Computed values

r²SCAN+rVV10 run on bare amorphous Al2O3, C atom (in C2H6Al; bonded to 3 H and Al, and to Al of the surface) of reacted AlMe2Cl (split into C2H6Al (on Al and O) and Cl (on Al)), coverage 0.90 per nm² (remark: one small patch, and a learned potential made the glass; other products may be lower) finished: shortest bond length C-H = 1.09 Å, longest bond length C-H = 1.10 Å, bond length C-Al = 2.07 Å, bond length C-Al (to the surface) = 2.18 Å, height above the adsorbate-free surface's top heavy atom = 1.5 Å
r²SCAN+rVV10 run on bare RuAl(110), surface Al atom (bonded to 6 Ru and 2 Al, and to O of the adsorbate; level with the adsorbate-free surface's top heavy atom; one of 2 alike) beside reacted H2O2 (split into 2 × OH (on Al and Ru)), coverage 1.00 per nm² (remark: other products may be lower) finished: shortest bond length Al-Ru = 2.48 Å, longest bond length Al-Ru = 2.84 Å, shortest bond length Al-Al = 2.82 Å, longest bond length Al-Al = 2.94 Å, bond length Al-O (to the adsorbate) = 1.83 Å
harmonic transition-state theory on RPBE//rev-vdW-DF2 run on the reaction O2* → 2 O* on Rh(111) precovered with 9.9 O per nm², 1.01 nm² cell (remark: the layer rearranges into a higher form than its reference, and a lower one may exist; the search may have missed a lower arrangement of the layer; the reactant is unbound in this method, so this means little) finished: log10 of the forward rate constant in s⁻¹ (200 °C) = 5.2, log10 of the forward rate constant in s⁻¹ (300 °C) = 6.6, log10 of the forward rate constant in s⁻¹ (400 °C) = 7.5
CCSD(T)//ωB97X-D3(BJ) run on SiHF2 + H channel of gas-phase SiH2F2 dissociation (remark: not checked against measurements) finished: bond dissociation energy at 0 K = 4.11 eV
one-shot HSE06 on r²SCAN+rVV10 orbitals and geometries run on a free-standing (100) film of 12 cation layers cut from monoclinic (P21/c) Hf0.5Zr0.5O2, Hf and Zr in alternate planes, bare (remark: not checked against measurements; the k-mesh can miss a band edge) finished: electron affinity (from the bulk band edge, mean of both faces) = 3.09 eV
r²SCAN+rVV10 run on bare wurtzite ZnO(10-10), surface Zn atom (bonded to 3 O, and to O of the adsorbate; 0.1 Å below the adsorbate-free surface's top heavy atom) beside the adsorbed product of the step MoO2Cl2 → MoO2Cl* + Cl*, coverage 0.75 per nm² (remark: the product may have lower forms) finished: shortest bond length Zn-O = 1.85 Å, longest bond length Zn-O = 2.04 Å, bond length Zn-O (to the adsorbate) = 1.99 Å
DFT-HSE06 run on Mg adatom on a freestanding h-BN monolayer (remark: such sites, shapes and spins missed their lab check) finished: net spin moment (charge +1) = 1 μB, distance from the Mg atom to its nearest neighbour, N (charge +1) = 2.47 Å, Bader charge of the Mg atom (charge +1) = 0.98 e, net spin moment (charge 0) = 0.0 μB
LC-ωPBE-D3(BJ)/SMD//B3LYP-D4 run on aqueous Si-N acid hydrolysis of Si(NHSiH3)2(NH2)-NH2 (SiN cluster model) with H3O⁺, 3 additional explicit H₂O, etchant at 1 mol L⁻¹, associative reaction path (remark: this method missed its lab check) finished: Gibbs energy of the product complex relative to the separated reactants (25 °C) = -93.2 kJ/mol
transition-state theory on r²SCAN+rVV10 run on bare TiN(100), MoCl5 adsorbed on a full inhibitor layer of HCOOH (bound by HCOOH → CHO2* + ½ H2; 5.6 per nm²), 1.78 nm² cell (remark: not checked against measurements; each molecule is taken to wait as the bound ion; the adsorbed precursor is ionized, so this holds only at about one per cell; with estimated vibrations) finished: Arrhenius activation energy of molecular desorption (400 °C) = 1.43 eV, log10 of the prefactor of molecular desorption in s⁻¹ (400 °C) = 16.8, log10 of the rate constant of molecular desorption in s⁻¹ (250 °C) = 3.0, log10 of the rate constant of molecular desorption in s⁻¹ (400 °C) = 6.1, log10 of the rate constant of molecular desorption in s⁻¹ (550 °C) = 8.1
ωB97X-D3(BJ) run on the transition state of the gas-phase reaction Mo(CO)5 + SiF(OH)(OSiH3)2 → MoH(OSiF(OSiH3)2)(CO)5, singlet path; second reactant: a molecular model of a silanol beside a fluoride; surface modeled: silica finished: magnitude of the imaginary frequency = 1197 cm-1, C-H distance (additional bond between the two reactants) = 1.67 Å, C-H Mayer bond order (additional bond between the two reactants) = 0.21, total Hirshfeld charge on the first reactant's atoms = 0.32 e
transition-state theory on optB88-vdW//r²SCAN+rVV10 run on pristine Ru(0001), reaction Ru(tmm)(CO)3 → C7H5O3Ru* + H* (by C-H scission; Ru(tmm)(CO)3 = tricarbonyl(trimethylenemethane)ruthenium) at a full inhibitor layer of methanethiol (bound by MeSH → CH3S* + ½ H2; 6.3 per nm²), less one molecule per cell,, 1.57 nm² slab cell, gas phase at 10 Pa (remark: not checked against measurements; an unconfirmed saddle; other bonds change too; the inhibitors move aside, over an unknown barrier; with estimated vibrations) finished: log10 of the reverse rate constant in s⁻¹ (250 °C) = 6.9
r²SCAN with HSE06 band edges run on cubic Y2O3 in Ia-3, interstitial F, in the growth that favours it most, with chemical potentials relative to the elements of -3.5 eV for F (remark: a lower state may be missing; not checked against measurements) finished: formation energy with Fermi level at valence band top (charge -1) = 2.65 eV, formation energy with Fermi level in mid gap = -0.17 eV